Computed values

Ba2SrB2O6 in #166 was studied in HSE06, where its theoretical widest gap near the Fermi level equals 5.191 eV and its theoretical gap between filled and empty levels equals 5.191 eV.

Within r2SCAN, a two-dimensional (2D) nanosheet of Pb4S2TeSe (remark: doubtful) is found to have an ionization energy of 4.42 eV.

Cs2ThI6 in #164 was studied in r²SCAN+D4, where its formation energy equals -1.87 eV per atom.

A (100)-oriented surface of ordered Cd0.4Zn0.6Se in #119 (8.2 Å thick film) was studied in r²SCAN+D3(BJ)-ATM, where its theoretical band gap equals 1.96 eV.

Within LDA, the (110) surface of Ti2CoGa in P4/mmm (7.8 Å film) is found to have a work function of 4.37 eV.

Cl substituting for I in CsCaI3 in R-3c (1 in 18) was studied in r²SCAN+D3(BJ)-ATM (remark: doubtful: the cells may differ in a second way, such as a distortion that only some of them made, so their differences needn't come from the stated change), where its theoretical widest gap near the Fermi level equals 4.359 eV and its theoretical gap between filled and empty levels equals 4.359 eV.

Within HSE06, a (001)-oriented surface of K2TlCl3 in #71 (20.0 Å thick film) is found to have an ionization energy of 5.64 eV.

MgAg2SnSe4 in #121 was studied in PBEsol, where its bulk modulus equals 52 GPa.